| formula | case | method | Wiberg bond index of the Ge–Ge bond to the leaving group | central Ge atomic charge (IAO) [e] | q_IAO(leaving Ge) [e] | WBI(Ge–F, forming) |
|---|---|---|---|---|---|---|
| transition state in the aqueous cleavage of the Ge-Ge bond of GeH(GeH3)2-GeH3 (a cluster model of germanium) by HF2⁻ | 3 further explicit waters, etchant at 1 mol/L, direct path with no adduct; at this point: Ge-F forms, Ge-Ge breaks and H transfer | ωB97M-V/SMD//B3LYP-D4 | 0.27 | 0.48 | -0.26 | 0.43 |